DFT results

C₃H₇ClOSn [#14]; r2SCAN+rVV10 shifted to the HSE06 gap; refractive index for 589 nm light polarised parallel to the b-axis 1.81; real part of the refractive index for E ∥ a at 589 nm 1.84; index of refraction at 589 nm for light polarized perpendicular to the ab-plane 1.87
Cu₅GaP [#123]; DFT-r2SCAN; formation enthalpy -0.08 eV atom⁻¹